the aqueous conversion of [Ce(C2H4NO2)2(H2O)5]⁺ (capped square antiprismatic, doublet, ligand bound by 2 amine N and 2 carboxyl O) to [Ce(C2H4NO2)2(H2O)6]⁺ (capped square antiprismatic, doublet, ligand bound by 1 amine N and 2 carboxyl O), balanced by liquid water; ligand, in any protonation state: glycinate / ωB97M-V/SMD//B3LYP-D4 with 12 explicit outer waters and a learned potential's vibrations (remark: not checked against measurements; unsure by about 10 kJ/mol) / standard free energy change ΔG° at 25 °C 23.0 kJ/mol
SiH2Cl2 adsorbed on Ir(111)-(2×2)-O with 0.25 ML O in fcc hollows, associative (non-dissociative) adsorption at 0.98 nm⁻² / vdW-DF2 (remark: not checked against measurements; at best metastable, as a reacted form is lower in r2SCAN+rVV10) / adsorbate binding energy Eb (more negative = stronger binding) -0.47 eV
amorphous SiO2 with 4.1 OH per nm², reaction O-H* + HfCpCl3 → O-Hf(C5H5)Cl2* + HCl (HfCpCl3 = trichloro(cyclopentadienyl)hafnium) at a full inhibitor layer of bis(dimethylamino)dimethylsilane (bound by SiMe2(NMe2)2 + H* → SiC4H12N* + C2H7N; 2.1 per nm²), 1.45 nm² cell / r2SCAN+rVV10 (remark: not checked against measurements; one patch of a glass that a learned potential made; the slab has a lower form) / apparent barrier (transition state vs. separated reactants) 0.28 eV / reaction barrier from the adsorbed state 1.04 eV / ETS(inhibited) − ETS(uninhibited), each at its best site 0.69 eV / adsorbed-product state energy with respect to the isolated reactants 0.27 eV / overall energy change of reaction from isolated reactants to isolated products 0.46 eV
adsorbed Pt cluster of size n = 3 on Ru(0001), not reacted with the substrate / r2SCAN+rVV10 (remark: this method missed its lab check) / energy of the heaped or upright form less the flat-lying form 2.00 eV
clean copper (111) surface, reaction Hf(NMe2)4 → C8H23HfN4* + H* (by C-H scission; Hf(NMe2)4 = tetrakis(dimethylamido)hafnium) at a full inhibitor layer of 1-hexyne (bound by BuCCH → C6H9* + ½ H2; 6.1 per nm²), less one molecule per cell,, at a gas pressure of 10 Pa, in a 1.48 nm² simulation cell / transition-state theory on r2SCAN+rVV10 (remark: not checked against measurements; a surface atom is drawn up, over an unknown barrier; from a constrained structure, not a true saddle; the final products' energy is unknown; with estimated vibrations) / log10 of the net rate per site in s⁻¹ at 150 °C, ignoring competing reactions -41.9 / log10 of the net rate per site in s⁻¹ at 250 °C, ignoring competing reactions -35.0 / log10 of the net rate per site in s⁻¹ at 350 °C, ignoring competing reactions -30.2
V_O with H and F added, near the amorphous HfO2/amorphous InGaZn4O7 interface, 0.2 Å into the a-HfO2 from interface 1 / TASK (remark: one site in one model; one charge is only metastable; includes a wider rearrangement of the stack; the same calculation in HSE06 missed its lab check) / (+2/0) charge transition level above the a-InGaZn4O7 VBM 2.86 eV
a free-standing (001) film of 6 cation layers cut from polar orthorhombic (Pca21) HfO2, polar axis c, with 2 HCl taken up on each face per 26 Å² cell, faces named by its polarization as cut / HSE06 on r2SCAN+rVV10 geometries (remark: not checked against measurements; the film left that phase as it relaxed, and what it became depends on the search; rough, as the bare film leaves this phase) / E_ads per HCl on the clean slab (negative if exothermic) -1.166 eV
underdense amorphous InGaZnO4 of density 4.75 g/cm³, O atom (bonded to 2 In and 1 Ga; 2.72 Å from the defect) at interstitial H (charge -1; as a hydroxyl; nearest metals Ga at 2.4 Å, Ga at 2.5 Å, Zn at 2.5 Å, Zn at 3.2 Å and In at 3.4 Å) / r²SCAN (remark: such values missed their lab check; a learned potential made the glass; metals trap two of the electrons, and in HSE06 such forms are almost never as stable as charge +1; includes a lasting rearrangement of the glass) / ¹⁷O quadrupole coupling constant (C_Q) 4.40 MHz / ηQ 0.50